{"compound": "Gd₃CI₃", "space_group": "P2₁/m", "system": "Zr-for-Gd substitution (3-fold site), substituted fraction x = 1/12", "method": "PBEsol", "substitution energy [eV]": 0.36}
{"compound": "Cr3Si", "space_group": "Pm-3n", "system": "Pt substituting for Si, 1 in 8", "method": "HSE06", "remark": "doubtful: it includes the strain energy of another functional's geometry", "substitution energy [eV]": 2.00}
{"compound": "WH", "space_group": "P3̄m1", "system": "Ta-for-W substitution, substituted fraction x = 1/18", "method": "r2SCAN", "substitution energy [eV]": -0.36}
{"compound": "Ge", "space_group": "P43212", "system": "Ni substituting for Ge (site 1 of 2), 1 in 48", "method": "r2SCAN", "remark": "doubtful", "substitution energy [eV]": 1.55}
{"compound": "AgZn₂AlO₄", "space_group": "I4̄2m", "system": "Pb-for-Al substitution, substituted fraction x = 1/4", "method": "LDA", "remark": "doubtful: it includes the strain energy of another functional's geometry", "substitution energy [eV]": 6.37}
{"compound": "ZrMnPt₂", "space_group": "I4/mmm", "system": "Ag-for-Pt substitution, substituted fraction x = 1/16", "method": "r2SCAN", "substitution energy [eV]": 1.98}
{"compound": "Na₂AcBiSe₄", "space_group": "P2/m", "system": "Ba-for-Ac substitution, substituted fraction x = 1/4", "method": "r2SCAN", "substitution energy [eV]": 2.31}
{"compound": "Rh₅Pt₇", "space_group": "C2/m", "system": "Ir-for-Pt substitution (next to 6 Pt and 6 Rh), substituted fraction x = 1/21", "method": "HSE06", "substitution energy [eV]": 0.03}
{"compound": "InGa₃PSb₃", "space_group": "R3m", "system": "Ge-for-Ga substitution, substituted fraction x = 1/12", "method": "r2SCAN+rVV10+SOC", "remark": "doubtful: it includes the strain energy of another functional's geometry", "substitution energy [eV]": 1.25}
{"compound": "Hf2NiCu3Al2", "space_group": "P3m1", "system": "Sc substituting for Hf (14-fold site), 1 in 8", "method": "PET-MAD-S 1.6 (machine-learned potential)", "substitution energy [eV]": -0.08}
{"compound": "SnGe4SiN8", "space_group": "I-4", "system": "In substituting for Ge, 1 in 8", "method": "HSE06", "substitution energy [eV]": 2.26}
{"compound": "ordered CdSe₀.₅Te₀.₅", "space_group": "P3m1", "system": "I-for-Te substitution, substituted fraction x = 1/9", "method": "LDA", "remark": "doubtful: it includes the strain energy of another functional's geometry", "substitution energy [eV]": 0.05}
{"compound": "Sc₂ZrN₂", "space_group": "R3̄m", "system": "In-for-Sc substitution, substituted fraction x = 1/14", "method": "PET-OMat-S (machine-learned potential)", "substitution energy [eV]": 1.58}
{"compound": "Zr₅Te₆", "space_group": "P3̄m1", "system": "Lu-for-Zr substitution (site 1 of 4), substituted fraction x = 1/15", "method": "r2SCAN", "substitution energy [eV]": -0.31}
{"compound": "MgTe2", "space_group": "Pnnm", "system": "Sb substituting for Te, 1 in 32", "method": "HSE06", "remark": "doubtful: it includes the strain energy of another functional's geometry", "substitution energy [eV]": 1.49}
{"compound": "MgHg₂Zn₂Te₅", "space_group": "I4̄m2", "system": "Au-for-Mg substitution, substituted fraction x = 1/5", "method": "optB88-vdW", "remark": "doubtful: it includes the strain energy of another functional's geometry", "substitution energy [eV]": 2.53}
{"compound": "SrPdSn₃", "space_group": "I4mm", "system": "Ba-for-Sr substitution, substituted fraction x = 1/5", "method": "r2SCAN", "substitution energy [eV]": -0.39}
{"compound": "LiAuP₂", "space_group": "Cc", "system": "Pd-for-Au substitution, substituted fraction x = 1/10", "method": "HSE06", "substitution energy [eV]": 0.24}
{"compound": "VWRhPt", "space_group": "Pmmm", "system": "Ni-for-Pt substitution, substituted fraction x = 1/8", "method": "MACE-MPA-0 (machine-learned potential)", "substitution energy [eV]": 0.87}
{"compound": "GaAlPAs", "space_group": "Pmm2", "system": "Hg-for-Al substitution, substituted fraction x = 1/8", "method": "r2SCAN", "remark": "doubtful", "substitution energy [eV]": 2.46}
{"compound": "NbNiB", "space_group": "P6̄2m", "system": "Co-for-Ni substitution, substituted fraction x = 1/9", "method": "SevenNet-l3i5 (machine-learned potential)", "substitution energy [eV]": 0.13}
{"compound": "FePt₂Ni₉", "space_group": "P4/mmm", "system": "Ga-for-Pt substitution, substituted fraction x = 1/8", "method": "r2SCAN", "substitution energy [eV]": -0.63}
{"compound": "WAl5", "space_group": "P6322", "system": "Mo substituting for Al (site 3 of 3), 1 in 30", "method": "PET-OMat-S (machine-learned potential)", "substitution energy [eV]": 0.56}
{"compound": "Cr3C2", "space_group": "Cmcm", "system": "W substituting for Cr (site 1 of 2), 1 in 18", "method": "r2SCAN", "substitution energy [eV]": 0.67}
{"compound": "InGaAlAs₃", "space_group": "C2", "system": "Sb-for-As substitution (next to 1 Al, 1 Ga and 2 In), substituted fraction x = 1/18", "method": "MACE-MPA-0 (machine-learned potential)", "substitution energy [eV]": 0.57}
{"compound": "In6TeS3Se2", "space_group": "P3m1", "system": "As substituting for S (site 2 of 3), 1 in 9", "method": "PBEsol", "remark": "doubtful: it includes the strain energy of another functional's geometry", "substitution energy [eV]": 1.42}
{"compound": "MoRu5", "space_group": "Amm2", "system": "W substituting for Mo, 1 in 6", "method": "r2SCAN", "substitution energy [eV]": 0.03}
{"compound": "ZrSe₂", "space_group": "Pca2₁", "system": "Cl-for-Se substitution (4-fold site), substituted fraction x = 1/16", "method": "SevenNet-0 (machine-learned potential)", "substitution energy [eV]": -0.39}
{"compound": "delta-Al₃Ni₂", "system": "Mo-for-Al substitution (6-fold site), substituted fraction x = 1/18", "method": "PBEsol", "remark": "doubtful", "substitution energy [eV]": 2.81}
{"compound": "Mg₅Zn₂In", "space_group": "Fmmm", "system": "Sn-for-In substitution, substituted fraction x = 1/4", "method": "MACE-MPA-0 (machine-learned potential)", "remark": "doubtful", "substitution energy [eV]": -0.26}
{"compound": "HfNb₂P", "space_group": "Cmcm", "system": "Mo-for-Hf substitution, substituted fraction x = 1/6", "method": "PBEsol", "substitution energy [eV]": 1.45}
{"compound": "alpha-SnO", "space_group": "P4/nmm", "system": "Fe substituting for Sn, 1 in 16", "method": "vdW-DF-cx", "remark": "doubtful: it includes the strain energy of another functional's geometry", "substitution energy [eV]": 1.42}